Pb on Ga's site in wurtzite GaN [P63mc] (charge 0, spin 1/2, about C3v symmetry, nucleus: Ga with 4 N at 1.93 to 1.95 Å, 6.78 Å from the atom with the most spin, mean of 6 alike) was studied in DD-PBE0 on HSE06 geometries (remark: the isotropic part lacks core polarization), where its ⁶⁹Ga isotropic hyperfine coupling equals 8.19 MHz and its ⁶⁹Ga anisotropic hyperfine parameter b (A∥ = a + 2b) equals 0.38 MHz.